zinc-blende GaP, niobium at the gallium position, total spin moment of 1 μB in the +1 charge state and 2 μB in the 0 charge state | r2SCAN (remark: such energies were too low in their lab check) | vertical emission energy for radiative capture of an electron by the defect in charge state +1 1.43 eV | vertical optical transition energy for electron ionization at q = 0 1.65 eV | vertical transition energy for radiative hole capture, initial charge state 0 0.20 eV | vertical hole photoionization energy of the defect in charge state +1 0.42 eV
WF6 on clean amorphous HfO2, 0.84 intact molecules per nm² | r2SCAN+rVV10 (remark: one small patch, and a learned potential made the glass; at best metastable, as a reacted form is lower in r2SCAN+rVV10; a bond of the surface opens) | shortest F_ads–Hf_surf bond distance 2.18 Å | shortest W_ads–O_surf bond distance 1.76 Å | largest W-F bond length change, adsorbed minus free molecule 0.266 Å
C2H5_ads → C2H4_ads + H_ads on silicon-terminated Mo5Si3(110) | rev-vdW-DF2 (remark: this method missed its lab check) | activation energy (Ea) relative to the adsorbed reactant state 1.15 eV
Pt_Si near the interface of HfO2/SiO2 on Si0.75Ge0.25(001) strained to Si, 3.1 Å into the Si0.75Ge0.25 from interface 1, its upper (001) face against SiO2 | HSE06 (remark: one site in one model) | defect transition level (0/-1) above EV of Si0.75Ge0.25 0.54 eV | defect transition level (-1/-2) above EV of Si0.75Ge0.25 0.90 eV
aqueous-phase oxidation of SiH-Si at its Si-Si bond (corner site, H-passivated Si10 cluster, (111) model) by H2O2 with HF, 3 extra explicit H2O, preassociated etchant at 1 mol/L, concerted oxidation | LC-ωPBE-D3(BJ)/SMD//B3LYP-D4 (remark: this method missed its lab check; the change with temperature is unreliable) | per-bond log10 TST rate (rate in s⁻¹) for 1 M preassociated etchant at T = 80 °C -11.8
alpha-Al2O3 in R-3c, silicon at the aluminum position complexed with hafnium at the aluminum position, most stable geometry for each charge state | DD-r2SCAN (remark: not checked against measurements) | Ω_rel at q = 0 16.5 Å³ | strain derivative of the formation energy in charge state 0 under tensile biaxial strain in the (001) plane -504 meV/% | ∂E_form/∂ε for [100] uniaxial loading with free lateral relaxation, tensile strain positive, charge 0 -178 meV/%
amorphous indium zinc oxide with an atomic In:Zn ratio of 5:1, In atom (bonded to 5 O; 3.10 Å from the defect) at interstitial H (charge +1; as a hydroxyl; nearest metals In at 2.6 Å, In at 2.7 Å, In at 2.7 Å, In at 2.8 Å and In at 2.8 Å) | r2SCAN (remark: not checked against measurements; a learned potential made the glass; without the cell's charged background, about 0.2 eV higher per unit of positive charge; with the core hole its sign may differ) | initial-state ΔBE(In 1s) vs. the In mean in the defect-free film -0.01 eV | ΔEB(In 1s, initial state) with respect to the same site in the defect-free cell 0.12 eV
gaseous HfI2, name: hafnium diiodide | binary-encounter-Bethe (BEB) theory on G0W0 levels//ωB97X-D3(BJ) (remark: not checked against measurements; spin-contaminated) | total electron-impact ionization cross section Q_ion(8 eV) 0.121 Å² | total electron-impact ionization cross section Q_ion(10 eV) 0.769 Å² | total electron-impact ionization cross section Q_ion(12 eV) 2.85 Å² | total electron-impact ionization cross section Q_ion(15 eV) 6.39 Å² | total electron-impact ionization cross section Q_ion(20 eV) 10.5 Å² | total electron-impact ionization cross section Q_ion(30 eV) 14.9 Å²